tetragonal KH₄Cl₅ (No. 88) by r²SCAN -> mean electron mass 0.51 electron masses
LiTl2SrBr5 (Cmc21) by r2SCAN+rVV10 -> mean electron mass 0.45 electron masses
rhombohedral Cs₂Mn(CO₃)₂ (No. 166) by r2SCAN+U -> mean electron mass 1.30 electron masses
rhombohedral C₆H₁₂PN₃ (No. 160) by r2SCAN+rVV10 -> mean electron mass 0.86 electron masses
YInI4 (C2/m) by r2SCAN+rVV10 -> mean electron mass 0.85 electron masses
SrPbSiS4 (P21/m) by r2SCAN+rVV10 -> mean electron mass 0.50 electron masses
monoclinic C₁₄H₁₂BrClN₂O₄ (No. 4) by r2SCAN+rVV10 -> mean electron mass 13.00 electron masses
monoclinic Cs₅InBr₆ (No. 12) by r2SCAN+rVV10 -> mean electron mass 1.50 electron masses